Simulation summary

reaction HfH2F2(g) + e⁻ → HfHF2⁺(g) + H⁻(g) + e⁻; r²SCAN-D4//ωB97X-D3(BJ) (remark: not checked against measurements); thermochemical onset at 0 K: 10.36 eV
gas-phase dissociative ionization e⁻ + GaEt2Cl → GaEt2⁺ + Cl + 2 e⁻; CCSD(T)//ωB97X-D3(BJ) (remark: not checked against measurements); thermochemical onset at 0 K: 10.56 eV
dissociative attachment process e + SiHFBr → Br + SiHF⁻ in the gas phase; CCSD(T)//ωB97X-D3(BJ) (remark: not checked against measurements); thermochemical onset at 0 K: 1.91 eV
dissociative electron attachment to gas-phase Ni(CO)3(PF3) producing Ni(CO)3⁻ and PF3; B2GP-PLYP-D3(BJ)//ωB97X-D3(BJ) (remark: not checked against measurements; spin-contaminated); thermochemical onset at 0 K: 0.72 eV
gas-phase ion-pair formation e⁻ + Ta(NtBu)(NEtMe)2 → Ta(NEtMe)2⁺ (rearranged) + NtBu⁻ + e⁻; r²SCAN-D4//ωB97X-D3(BJ) (remark: not checked against measurements; a ground state's spin is unsure); thermochemical onset at 0 K: 10.90 eV
gas-phase dissociative electron attachment e⁻ + SnH3(SMe) → SnH2(SMe)⁻ + H; r²SCAN-D4//ωB97X-D3(BJ) (remark: not checked against measurements); thermochemical onset at 0 K: 0.77 eV
the gas-phase dissociative electron attachment e⁻ + MoCl5(AsH3) → MoCl4(AsH3) + Cl⁻; r²SCAN-D4//ωB97X-D3(BJ) (remark: not checked against measurements); thermochemical onset at 0 K: -1.57 eV
the gas-phase dissociative electron attachment e⁻ + InMe2(SiMe3) → InMe2 + SiMe3⁻; B2GP-PLYP-D3(BJ)//ωB97X-D3(BJ) (remark: not checked against measurements); thermochemical onset at 0 K: 1.88 eV